substitutional Ga on the As site near the interface of HfO2 on GaAs(110), 3.1 Å into the GaAs from interface 1, the upper (110) face of GaAs against HfO2, at a site bonded to 4 Ga by HSE06 (remark: one site in one model; shallow levels aren't counted; includes a wider rearrangement of the stack) => q(E_F = E_VBM), GaAs 2 e, most stable defect charge when the Fermi energy is at the bottom of the GaAs conduction band -2 e